Compound & System & Functional & N 1s BE (vs. E$_{F}$, one-point calibration to experiment) [eV] \\
\hline
clean Ru(0001) & N atom (bonded to 2 H and N, and to Ru of the surface; one of 2 alike) of intact adsorbed N2H4, coverage 0.99 per nm² & RPBE ΔSCF on r²SCAN+rVV10 geometries & 400.97 \\